β-Ga2O3 (space group C2/m, #12), complex formed by a substitutional N impurity at the O site and a missing Ga atom, charge-state-specific ground-state geometry by DFT (r2SCAN) (remark: the supercell may bias an open shell's anisotropy; not checked against measurements) => min eig(P_ij), elastic dipole tensor, q = +3, E_F − E_VBM = 0 (positive for expansion) -6.0 eV, median eigenvalue of P_ij for q = +3 and E_F = E_v (positive = lattice expansion) -3.2 eV, maximum principal elastic dipole, charge +3, E_F − E_VBM = 0 (positive for expansion) 5.2 eV
β-Si3N4 (space group P63/m, #176), complex formed by a substitutional P impurity at the Si site and an O interstitial, charge-state-specific ground-state geometry by DD-r2SCAN (remark: not checked against measurements) => min eig(P_ij), elastic dipole tensor, q = -1, E_F − E_VBM = 0 (positive for expansion) -6.1 eV, median eigenvalue of P_ij for q = -1 and E_F = E_v (positive = lattice expansion) 5.9 eV, maximum principal elastic dipole, charge -1, E_F − E_VBM = 0 (positive for expansion) 9.5 eV
m-ZrO2, Ag interstitial, minimum-energy geometry along the jump path by DFT (PBEsol) (remark: a rival form or path lies close; not checked against measurements) => min eig(P_ij), elastic dipole tensor, q = +1, E_F − E_VBM = 0 (positive for expansion) 6.7 eV, median eigenvalue of P_ij for q = +1 and E_F = E_v (positive = lattice expansion) 12.9 eV, maximum principal elastic dipole, charge +1, E_F − E_VBM = 0 (positive for expansion) 16.9 eV
InGaZnO4 (space group P2/m), Li on Zn's site next to Sn on Ga's site, with its cations ordered, in its lowest form at each charge by HSEsol (remark: not checked against measurements) => lowest eigenvalue of the elastic dipole tensor in charge state 0 (positive for lattice expansion) 5.6 eV, second-largest principal component of the elastic dipole tensor for charge state 0 (positive if the defect expands the lattice) 6.0 eV, P_1 in the 0 charge state (elastic dipole principal values ordered P_1 ≥ P_2 ≥ P_3, positive for dilatation of the crystal) 6.2 eV